Computed values

At the r²SCAN+rVV10 level, orthorhombic Cs2Te [Pnma] shows a magnetic moment of 0.00 μB/atom.

At the r²SCAN+rVV10 level, cubic RbCo4Sb12 [Im-3] shows a magnetic moment of 0.06 μB/atom.